Simulation summary

formula & case & functional & remark & ⁶⁷Zn quadrupole coupling constant (C_Q) [MHz] \\
\hline
amorphous InGaZnO$_4$ quenched at 270 K/ps & Zn atom (bonded to 4 O; 2.84 Å from the defect) at interstitial H (charge +1; as a hydroxyl; nearest metals Zn at 2.6 Å, Ga at 2.7 Å, In at 2.7 Å, Zn at 2.7 Å and Zn at 2.8 Å) & LAK on r²SCAN geometries & such values missed their lab check; a learned potential made the glass & 22.0 \\